Calculated properties

Sr2LaInTe4 (P2/m), neutral v(Sr) (site 1 of 2), 32-atom cell, chemical potentials of the pure elements by r²SCAN+D3(BJ)-ATM (remark: doubtful: it includes the strain energy of another functional's geometry) → formation energy 4.39 eV
Au2AgZn (P4/mmm), (110)-oriented surface, film thickness 8.3 Å by BEEF-vdW (remark: doubtful: it includes the strain energy of another functional's geometry) → surface formation energy 0.78 J/m²
VPd3Cu2 (P4/mmm), (101) surface, 13.2 Å film by r²SCAN → electron work function 4.50 eV
Ca2Mg3Y (P4/mmm), (110)-oriented surface, film thickness 10.8 Å by r²SCAN → surface formation energy 0.75 J/m²
TaNbO5 (Cm) by HSE06 → Voigt–Reuss–Hill shear modulus 26.11 GPa, Hill-averaged Young's modulus 69.67 GPa, mixing energy relative to Ta2O5 and Nb2O5 in the C2/m structure 1.983 meV per atom, ν_H 0.334, polycrystalline longitudinal elastic wave velocity v_l 4.719 km/s, transverse acoustic velocity v_T in polycrystalline form 2.355 km/s
Ni5Ga4Al (P4/mmm) by PBEsol → wavenumber of the lowest-lying optical phonon at the Brillouin zone centre (negative if imaginary) 74.76 cm^-1
Ga5As4Sb (Cm) by PBEsol0 → theoretical largest E_g near the Fermi energy 1.007 eV, theoretical electronic gap between occupied and empty levels 1.007 eV
Cs2RbGaF6 (Fm-3m), (110)-oriented surface, film thickness 6.5 Å by HISS → valence band maximum below the vacuum level 8.96 eV